Computed values

According to LAK on r2SCAN geometries, an In atom (bonded to 5 O; 2.44 Å from the defect) at an O vacancy with one H 3.7 Å away (charge -1; as H on metal; the missing O was bonded to 1 In and 2 Ga; the metals nearest to the vacant site are In at 1.5 Å, In at 2.0 Å, In at 2.4 Å, In at 3.3 Å and Ga at 3.3 Å) in amorphous In-Ga oxide (In:Ga = 1:1) (remark: such values missed their lab check, which had only other elements; a learned potential made the glass; it may ionize in a larger cell; metals trap two of the electrons, and in HSE06 such forms are almost never as stable as charge +1) has a nuclear quadrupole interaction constant C_Q(¹¹⁵In) of 363 MHz.
According to r2SCAN meta-GGA, an In atom (bonded to 5 O; 2.55 Å from the defect) at interstitial H (charge -1; as a hydroxyl; nearest metals Ga at 2.4 Å, Zn at 2.4 Å, In at 2.5 Å, In at 2.8 Å and Ga at 3.3 Å) in InGaZnO4 (amorphous, quench rate = 3 K/ps) (remark: such values missed their lab check, which had only other elements; a learned potential made the glass; it may ionize in a larger cell; metals trap two of the electrons, and in HSE06 such forms are almost never as stable as charge +1; includes a lasting rearrangement of the glass) has a nuclear quadrupole interaction constant C_Q(¹¹⁵In) of -195 MHz and a η (EFG) of 0.50.
At the LAK on r2SCAN geometries level, an In atom (bonded to 5 O; 3.58 Å from the defect) at interstitial H (charge -1; as a hydroxyl; nearest metals In at 2.6 Å, In at 2.6 Å, Ga at 2.8 Å, Ga at 2.9 Å and In at 2.9 Å) in amorphous In-Ga oxide (In:Ga = 2:1) (remark: such values missed their lab check, which had only other elements; a learned potential made the glass; it may ionize in a larger cell; metals trap two of the electrons, and in HSE06 such forms are almost never as stable as charge +1; includes a lasting rearrangement of the glass; the sign means little, as η is near 1) shows a nuclear quadrupole interaction constant C_Q(¹¹⁵In) of -101 MHz.
According to r2SCAN with semicore states, an In atom (bonded to 6 O at 2.11 to 2.40 Å) in a-In–Ga–Zn–O with cation ratio In:Ga:Zn = 2:3:1 (quenched structure 8, no defects) (remark: such values missed their lab check, which had only other elements; a learned potential made the glass) has a nuclear quadrupole interaction constant C_Q(¹¹⁵In) of 266 MHz.
According to r2SCAN with semicore states, an In atom (bonded to 5 O at 2.08 to 2.24 Å) in amorphous In-Zn oxide (In:Zn = 5:1) (defect-free, quenched sample 5) (remark: such values missed their lab check, which had only other elements; a learned potential made the glass) has a nuclear quadrupole interaction constant C_Q(¹¹⁵In) of 225 MHz.
At the r2SCAN meta-GGA level, an In atom (bonded to 5 O; 3.29 Å from the defect) at interstitial H (charge -1; as H on metal; nearest metals Zn at 1.7 Å, In at 2.0 Å, Zn at 2.8 Å, In at 3.3 Å and Zn at 3.4 Å) in amorphous In-Ga-Zn oxide (In:Ga:Zn = 1:1:4) (remark: such values missed their lab check, which had only other elements; a learned potential made the glass; usually not the lowest form at this charge; the sign means little, as η is near 1) shows a nuclear quadrupole interaction constant C_Q(¹¹⁵In) of -170 MHz and a η (EFG) of 0.97.
According to r2SCAN with semicore states, an In atom (bonded to 6 O at 2.09 to 2.38 Å) (the higher in coupling of 2 such) in amorphous In-Ga mixed oxide with a molar In-to-Ga ratio of 3:1 (quenched structure 8, no defects) (remark: such values missed their lab check, which had only other elements; a learned potential made the glass) has a nuclear quadrupole interaction constant C_Q(¹¹⁵In) of -157 MHz.
According to LAK on r2SCAN geometries, an In atom (bonded to 6 O at 2.11 to 2.43 Å) in amorphous In-Ga-Zn oxide (In:Ga:Zn = 2:1:1) (defect-free, quenched sample 8) (remark: such values missed their lab check, which had only other elements; a learned potential made the glass) has a nuclear quadrupole interaction constant C_Q(¹¹⁵In) of -262 MHz.
At the LAK on r2SCAN geometries level, an In atom (bonded to 5 O; to 6 O without the defect; 2.62 Å from the defect) at an O vacancy holding two H (charge +2; as one H on metal and a hydroxyl; the missing O was bonded to 4 In; nearest metals In at 2.0 Å, In at 2.3 Å, In at 2.4 Å, In at 2.9 Å and In at 4.0 Å) in am-In2O3 (remark: such values missed their lab check, which had only other elements; a learned potential made the glass) shows a nuclear quadrupole interaction constant C_Q(¹¹⁵In) of 302 MHz.
At the r2SCAN meta-GGA level, an In atom (bonded to 5 O; 2.76 Å from the defect) at an O vacancy holding two H (charge +2; as one H on metal and a hydroxyl; the missing O was bonded to 4 Zn; nearest metals Zn at 1.9 Å, Zn at 2.0 Å, Zn at 2.2 Å, Zn at 2.4 Å and Zn at 2.7 Å) in amorphous In-Zn mixed oxide with a molar In-to-Zn ratio of 1:5 (remark: such values missed their lab check, which had only other elements; a learned potential made the glass) shows a nuclear quadrupole interaction constant C_Q(¹¹⁵In) of 190 MHz and a η (EFG) of 0.56.
According to r2SCAN meta-GGA, an In atom (bonded to 5 O; to 6 O without the defect; 2.43 Å from the defect) at an O vacancy (charge 0; the missing O was bonded to 2 In, 1 Ga and 1 Zn; nearest metals Zn at 1.7 Å, Ga at 1.7 Å, In at 2.4 Å, In at 2.4 Å and Ga at 3.3 Å) in amorphous In-Ga-Zn oxide (In:Ga:Zn = 4:1:1) (remark: such values missed their lab check, which had only other elements; a learned potential made the glass) has a nuclear quadrupole interaction constant C_Q(¹¹⁵In) of 170 MHz and a η (EFG) of 0.81.
At the LAK on r2SCAN geometries level, an In atom (bonded to 6 O; 3.60 Å from the defect) at interstitial H (charge +1; as a hydroxyl; nearest metals Zn at 2.3 Å, Ga at 2.5 Å, Ga at 2.6 Å, In at 2.6 Å and In at 2.9 Å) in a-In–Ga–Zn–O with cation ratio In:Ga:Zn = 2:1:3 (remark: such values missed their lab check, which had only other elements; a learned potential made the glass; the sign means little, as η is near 1) shows a nuclear quadrupole interaction constant C_Q(¹¹⁵In) of -177 MHz.
At the LAK on r2SCAN geometries level, an In atom (bonded to 6 O at 2.07 to 2.53 Å) in a-In–Ga–Zn–O with cation ratio In:Ga:Zn = 10:1:1 (quenched structure 7, no defects) (remark: such values missed their lab check, which had only other elements; a learned potential made the glass; the sign means little, as η is near 1) shows a nuclear quadrupole interaction constant C_Q(¹¹⁵In) of -296 MHz.
According to r2SCAN with semicore states, an In atom (bonded to 6 O at 2.15 to 2.23 Å) in amorphous In-Zn mixed oxide with a molar In-to-Zn ratio of 2:1 (quenched structure 5, no defects) (remark: such values missed their lab check, which had only other elements; a learned potential made the glass; the sign means little, as η is near 1) has a nuclear quadrupole interaction constant C_Q(¹¹⁵In) of -158 MHz.
At the HSE06 on r2SCAN geometries level, an In atom (bonded to 6 O; 3.87 Å from the defect) at interstitial H (charge -1; as H on metal; nearest metals In at 2.0 Å, In at 2.0 Å, Zn at 2.6 Å, Zn at 3.0 Å and Ga at 3.2 Å) in a-In–Ga–Zn–O with cation ratio In:Ga:Zn = 5:1:3 (remark: such values missed their lab check, which had only other elements; a learned potential made the glass; usually not the lowest form at this charge) shows a nuclear quadrupole interaction constant C_Q(¹¹⁵In) of 111 MHz.
At the LAK on r2SCAN geometries level, an In atom (bonded to 5 O at 2.06 to 2.33 Å) in amorphous In-Ga mixed oxide with a molar In-to-Ga ratio of 1:5 (quenched structure 7, no defects) (remark: such values missed their lab check, which had only other elements; a learned potential made the glass) shows a nuclear quadrupole interaction constant C_Q(¹¹⁵In) of 195 MHz.
According to r2SCAN meta-GGA, an In atom (bonded to 6 O; 3.85 Å from the defect) at an O vacancy (charge 0; the missing O was bonded to 1 In, 2 Ga and 1 Zn; nearest metals Ga at 1.5 Å, Zn at 1.8 Å, In at 2.3 Å, Ga at 2.8 Å and Zn at 3.1 Å) in a-In–Ga–Zn–O with cation ratio In:Ga:Zn = 1:4:1 (remark: such values missed their lab check, which had only other elements; a learned potential made the glass) has a nuclear quadrupole interaction constant C_Q(¹¹⁵In) of -121 MHz and a η (EFG) of 0.33.
At the HSE06 on r2SCAN geometries level, an In atom (bonded to 6 O; 2.77 Å from the defect) at interstitial H (charge -1; as a hydroxyl; nearest metals In at 2.6 Å, Ga at 2.7 Å, In at 2.8 Å, Ga at 2.8 Å and In at 2.8 Å) in a-In–Ga–Zn–O with cation ratio In:Ga:Zn = 2:2:1 (remark: such values missed their lab check, which had only other elements; a learned potential made the glass; metals trap two of the electrons, and in HSE06 such forms are almost never as stable as charge +1; includes a lasting rearrangement of the glass) shows a nuclear quadrupole interaction constant C_Q(¹¹⁵In) of -121 MHz.
At the LAK on r2SCAN geometries level, an In atom (bonded to 6 O; 3.91 Å from the defect) at an O vacancy holding one H (charge -1; as H on metal; the missing O was bonded to 1 In and 3 Zn; nearest metals Zn at 1.9 Å, Zn at 2.1 Å, In at 2.3 Å, Zn at 2.4 Å and Zn at 2.8 Å) in amorphous In-Zn mixed oxide with a molar In-to-Zn ratio of 1:2 (remark: such values missed their lab check, which had only other elements; a learned potential made the glass; it may ionize in a larger cell; metals trap two of the electrons, and in HSE06 such forms are almost never as stable as charge +1) shows a nuclear quadrupole interaction constant C_Q(¹¹⁵In) of -205 MHz.
At the r2SCAN with semicore states level, an In atom (bonded to 5 O at 2.10 to 2.17 Å) in a-In–Ga–Zn–O with cation ratio In:Ga:Zn = 1:1:2 (quenched structure 8, no defects) (remark: such values missed their lab check, which had only other elements; a learned potential made the glass) shows a nuclear quadrupole interaction constant C_Q(¹¹⁵In) of 176 MHz.
At the LAK on r2SCAN geometries level, an In atom (bonded to 5 O; 2.68 Å from the defect) at two interstitial H from a split H2 (charge 0; as one H on metal and a hydroxyl; the metals nearest to either H are Zn at 1.7 Å, Zn at 1.8 Å, In at 2.7 Å, Zn at 2.7 Å and Zn at 2.7 Å) in a-In–Ga–Zn–O with cation ratio In:Ga:Zn = 5:1:6 (remark: such values missed their lab check, which had only other elements; a learned potential made the glass) shows a nuclear quadrupole interaction constant C_Q(¹¹⁵In) of -185 MHz.
At the LAK on r2SCAN geometries level, an In atom (bonded to 5 O; to 6 O without the defect; 2.72 Å from the defect) at an O vacancy (charge 0; the missing O was bonded to 1 In and 3 Ga; nearest metals Ga at 1.6 Å, Ga at 1.7 Å, Ga at 2.3 Å, In at 2.7 Å and Ga at 3.2 Å) in amorphous In-Ga mixed oxide with a molar In-to-Ga ratio of 1:2 (remark: such values missed their lab check, which had only other elements; a learned potential made the glass) shows a nuclear quadrupole interaction constant C_Q(¹¹⁵In) of 247 MHz.
According to r2SCAN with semicore states, an In atom (bonded to 6 O at 2.14 to 2.29 Å) in a-In–Ga–Zn–O with cation ratio In:Ga:Zn = 1:2:1 (quenched structure 7, no defects) (remark: such values missed their lab check, which had only other elements; a learned potential made the glass) has a nuclear quadrupole interaction constant C_Q(¹¹⁵In) of -150 MHz.
According to LAK on r2SCAN geometries, an In atom (bonded to 6 O; 3.96 Å from the defect) at interstitial H (charge +1; as a hydroxyl; nearest metals In at 2.5 Å, Ga at 2.5 Å, In at 2.6 Å, In at 2.7 Å and Zn at 2.8 Å) in amorphous In-Ga-Zn oxide (In:Ga:Zn = 3:1:2) (remark: such values missed their lab check, which had only other elements; a learned potential made the glass) has a nuclear quadrupole interaction constant C_Q(¹¹⁵In) of -264 MHz.
According to HSE06 on r2SCAN geometries, an In atom (bonded to 6 O; 4.00 Å from the defect) at an O vacancy (charge 0; the missing O was bonded to 1 In, 1 Ga and 1 Zn; nearest metals Ga at 1.7 Å, Zn at 1.8 Å, Zn at 2.6 Å, In at 2.9 Å and Ga at 3.7 Å) in a-In–Ga–Zn–O with cation ratio In:Ga:Zn = 2:1:2 (remark: such values missed their lab check, which had only other elements; a learned potential made the glass) has a nuclear quadrupole interaction constant C_Q(¹¹⁵In) of -181 MHz.
According to LAK on r2SCAN geometries, an In atom (bonded to 4 O at 2.04 to 2.13 Å) in a-In–Ga–Zn–O with cation ratio In:Ga:Zn = 3:2:1 (quenched structure 5, no defects) (remark: such values missed their lab check, which had only other elements; a learned potential made the glass) has a nuclear quadrupole interaction constant C_Q(¹¹⁵In) of 259 MHz.
According to HSE06 on r2SCAN geometries, an In atom (bonded to 6 O; 3.96 Å from the defect) at an O vacancy with one H 3.5 Å away (charge -1; as H on metal; the missing O was bonded to 3 In and 1 Zn; the metals nearest to the vacant site are In at 1.9 Å, In at 2.2 Å, In at 2.2 Å, In at 2.4 Å and Zn at 2.9 Å) in a-In–Ga–Zn–O with cation ratio In:Ga:Zn = 4:2:3 (remark: such values missed their lab check, which had only other elements; a learned potential made the glass; it may ionize in a larger cell; metals trap two of the electrons, and in HSE06 such forms are almost never as stable as charge +1) has a nuclear quadrupole interaction constant C_Q(¹¹⁵In) of 232 MHz.